When gaseous InCl2(NHtBu) (name: (tert-butylamido)dichloroindium) is calculated with binary-encounter-Bethe (BEB) theory on Hartree-Fock orbitals with an ωB97M-V threshold (remark: not checked against measurements), the electron-impact TICS at 70 eV is 21.8 Å², the electron-impact TICS at 100 eV is 21.4 Å², the electron-impact TICS at 200 eV is 17.2 Å², the electron-impact TICS at 500 eV is 10.3 Å² and the electron-impact TICS at 1000 eV is 6.26 Å².

When gaseous Si(CH2SiMe3)Cl3 (name: trichloro(trimethylsilylmethyl)silane) is calculated with binary-encounter-Bethe (BEB) theory on Hartree-Fock orbitals with an ωB97M-V threshold (remark: not checked against measurements), the electron collisional ionisation rate coefficient in a Maxwellian plasma with kT_e = 2 eV is 3.3e-16 m³/s, the electron collisional ionisation rate coefficient in a Maxwellian plasma with kT_e = 3 eV is 3.5e-15 m³/s, the electron collisional ionisation rate coefficient in a Maxwellian plasma with kT_e = 5 eV is 2.8e-14 m³/s and the electron collisional ionisation rate coefficient in a Maxwellian plasma with kT_e = 10 eV is 1.6e-13 m³/s.

When gaseous Co(NO) (name: nitrosylcobalt) is calculated with PBE0-D3(BJ)//ωB97X-D3(BJ) (remark: not checked against measurements; the double hybrid and the other functionals disagree; a ground state's spin is unsure; lacks the spin-orbit correction), the adiabatic IE is 7.22 eV.

We ran HSE on a rhenium-on-aluminum substitution in AlN and found that its PL FWHM (300 K, hole capture, initial charge 0) is 0.58 eV.

We ran r²SCAN+rVV10 on Ru(0001) with adsorbed SO2 and no other surface species or termination layer (coverage 0.99 per nm², intact) and found that its shortest bond from adsorbate S to surface Ru is 2.35 angstrom, its shortest bond from adsorbate O to surface Ru is 2.08 angstrom and its largest S-O bond length change, adsorbed minus free molecule is 0.128 angstrom.

We ran r²SCAN+rVV10 on P_N at the 180° (11-20) domain wall in wurtzite AlN (the armchair inversion boundary, charge 0, one defect per 107 Å² of wall, wall moving held flat) (remark: not checked against measurements) and found that its ΔE‡ of the domain-wall step through the defect, easier direction is 1.835 eV, its barrier to the wall stepping through the defect in the less favourable direction is 1.835 eV, its overall energy barrier for the domain wall to pass the defect, easier direction is 2.237 eV, its largest overall uphill energy for the domain wall to get past the defect, harder of the two directions is 2.237 eV and its Eb of the pristine domain wall (same wall area) is 2.042 eV.

When V_O + 2 H near the a-Al2O3/a-InGaZn4O7 interface (0.4 Å into the amorphous Al2O3 from interface 2) is calculated with HSE (remark: one site in one model; a nearby site is lower; a lower state of another sort isn't counted; includes a wider rearrangement of the stack; an unsure charge correction; a lower structure may be missing; the passivant doesn't stay bonded at the defect; not checked against measurements), the energy required to remove 2 H as free atoms, with EF at the VBM of amorphous InGaZn4O7 is 9.91 eV, the energy required to remove 2 H as free atoms, with EF at the mid-gap of amorphous InGaZn4O7 is 7.44 eV and the −ΔE for the capture of 2 free H atoms, EF at the CBM of a-InGaZn4O7 is 4.96 eV.

When layered hexagonal (held flat) GaN with Sc on 25% of the cation sites (clamped to the wurtzite phase's (0001) plane at -2% biaxial strain, one quasi-random Ga36Sc12N48 cell) is calculated with HSE06 on r²SCAN+rVV10 geometries (remark: not checked against measurements), the total energy difference with respect to the wurtzite-phase film is 507.6 meV per formula unit.

We ran r²SCAN + transition-state theory with r²SCAN vibrations on the Ni adatom on Al/Ni-terminated D513 Ni2Al3(11-20) (ideal cut) (remark: this method missed its lab check on pure metals' adatoms; uses lower magnetic states in which it wasn't relaxed; this ideal face wouldn't be stable in equilibrium) and found that its log10[Dd (cm²/s)] along [001] at T = 300 °C is -21.7, its decimal logarithm of the thickness-weighted surface mass diffusivity δD in cm³/s at 100 °C, [001] direction, in the stoichiometric crystal is -44.6, its decimal logarithm of the thickness-weighted surface mass diffusivity δD in cm³/s at 300 °C, [001] direction, in the stoichiometric crystal is -32.3 and its decimal logarithm of the thickness-weighted surface mass diffusivity δD in cm³/s at 400 °C, [001] direction, in the stoichiometric crystal is -28.9.

When polar orthorhombic ZrO2 (space group 29) with cation-site Bi at 6.25% and compensating O vacancies on 1.56% of the O sublattice (stress-free, one quasi-random Zr30Bi2O63 cell, uniform polarization reversal with the polar and spacer layers swapping roles) is calculated with GGA-PBEsol (remark: not checked against measurements), the energy barrier to polarisation reversal, ΔEb is 38.9 meV per formula unit, the energy difference between the reversed and initial states at fixed dopant positions is 24.6 meV per formula unit and the spontaneous polarization Ps (half the switched charge along c) is 47.2 μC/cm2.

When a cluster of 6 Zn atoms on the bare monoclinic HfO2(-111) surface (unreacted with the surface) is calculated with HSE06+D3(BJ)//r²SCAN+rVV10 (remark: the same calculation in r2SCAN+rVV10 missed its lab check), the energy of the heaped or upright form less the flat-lying form is 0.04 eV.

When Hf0.5Zr0.5O2 in the polar orthorhombic Pca2_1 structure with Al replacing 3.12% and Ga replacing 3.12% of the cations, charge-balanced by vacancies on 1.56% of the O sites (stress-free, one quasi-random Hf15Zr15AlGaO63 cell) is calculated with DFT-LDA, the mean static relative permittivity at constant strain is 25.0, the low-frequency dielectric constant along [100], the long axis, at constant strain is 21.0, the static dielectric constant along b at fixed strain is 25.4 and the static dielectric constant along the polar c axis at fixed strain is 28.7.

When a Si atom (in C6H18N3Si; bonded to 3 N, and to 3 Co of the surface) of reacted SiH(NMe2)3 (split into C6H18N3Si (on Co) and H (on Co)) on Co(0001) (clean surface) (coverage 1.19 per nm²) is calculated with RPBE ΔSCF on r²SCAN+rVV10 geometries (remark: not checked against measurements; other products may be lower), the core-level Si 2p3/2 binding-energy shift (relative to Si bonded to H and 3 N in gaseous SiH(NMe2)3, after adding the adsorbate-free surface's work function) is -0.63 eV.

When the reaction 1/3 Rh(s) + HI(g) → 1/3 RhI3(s) + 1/2 H2(g) is calculated with RPBE//rev-vdW-DF2 (remark: not checked against measurements), the electronic energy of reaction is -0.30 eV, the Gibbs free energy of reaction at 200 °C and 1 bar partial pressure of each gas is 0.19 eV, the Gibbs free energy of reaction at 300 °C and 1 bar partial pressure of each gas is 0.28 eV and the Gibbs free energy of reaction at 400 °C and 1 bar partial pressure of each gas is 0.37 eV.

We ran CCSD(T)-corrected RPA+rSE//r²SCAN+rVV10 on GaMe3 adsorbed on α-quartz SiO2(0001) with 9.7 geminal silanols per nm² (coverage 0.70 per nm², intact) (remark: not checked against measurements) and found that its ΔE_ads (negative means binding) is -0.59 eV.

When the gas-phase dissociative ionization e⁻ + AlMe(NHtBu) → Al(NHtBu) + CH3⁺ + 2 e⁻ is calculated with PBE0-D3(BJ)//ωB97X-D3(BJ) (remark: not checked against measurements), the Eth (thermochemical, 0 K) is 11.75 eV.